compound & symmetry & method & result & lab value \\
\hline
rhombohedral F6MoY & R-3, no. 148 & r2SCAN+U & density 3.47 g/cm³; energy above competing phases 53 meV/atom & - \\
rhombohedral LuNaS2 & R-3m, no. 166 & DFT (r2SCAN) & density 5.04 g/cm³; energy above competing phases -175 meV/atom; cohesive energy 4.93 eV/atom & - \\
aluminate sodalite Al6O16Sr4W & I-43m, no. 217 & DFT (r2SCAN) & density 3.65 g/cm³; energy above competing phases 22 meV/atom; cohesive energy 6.25 eV/atom & - \\
orthorhombic K2O4S & Pnma, no. 62 & DFT (r2SCAN) & density 2.69 g/cm³; cohesive energy 4.34 eV/atom & density 2.66 g/cm³ (arcanite) \\
Ba2V2O7 & P-1 & r2SCAN+U & density 4.50 g/cm³; energy above competing phases -19 meV/atom & - \\
triclinic Cu8Ga7O16W & P1, no. 1 & DFT (r2SCAN) & density 6.35 g/cm³; energy above competing phases 295 meV/atom; cohesive energy 4.53 eV/atom; states at Fermi level 0.15 per eV per atom & - \\
HfTi3N4 & Pm-3m & DFT (r2SCAN) & density 7.76 g/cm³; energy above competing phases 37 meV/atom; cohesive energy 6.85 eV/atom; states at Fermi level 0.41 per eV per atom & - \\
trigonal Ba24O36WZr5 & P-3, no. 147 & DFT (r2SCAN) & density 6.20 g/cm³; energy above competing phases 67 meV/atom; cohesive energy 5.87 eV/atom & - \\
monoclinic Hf7O32TiZn16 & C2/m, no. 12 & r2SCANh & density 6.77 g/cm³; energy above competing phases 70 meV/atom & - \\
monoclinic LaMoO4 & P2_1/c, no. 14 & DFT (r2SCAN) & density 6.18 g/cm³; energy above competing phases 75 meV/atom; cohesive energy 6.33 eV/atom & - \\
tetragonal Ba6Hf5S16 & I4/mmm, no. 139 & r2SCAN+rVV10 & density 5.42 g/cm³; energy above competing phases 17 meV/atom; cohesive energy 5.73 eV/atom & - \\
stannite Cu2GeMnSe4 & - & DFT (r2SCAN) & density 5.31 g/cm³; energy above competing phases 8 meV/atom; cohesive energy 3.58 eV/atom & Cu2GeMnSe4 (orthorhombic, Pmn21): density 5.27 g/cm³ (experimental density) \\
HoScO3 & Pnma & DFT (r2SCAN) & density 7.08 g/cm³; energy above competing phases 21 meV/atom & - \\
Ag5Se3 & P-1 & DFT (r2SCAN) & density 7.46 g/cm³; energy above competing phases 46 meV/atom; cohesive energy 2.82 eV/atom; states at Fermi level 0.32 per eV per atom & - \\
cubic CrO6Sr2Ta & Fm-3m, no. 225 & r2SCAN+U & density 6.80 g/cm³; energy above competing phases -61 meV/atom & - \\
hexagonal AuCdSm & P-62m, no. 189 & DFT (r2SCAN) & density 10.90 g/cm³; energy above competing phases -43 meV/atom; states at Fermi level 0.74 per eV per atom & - \\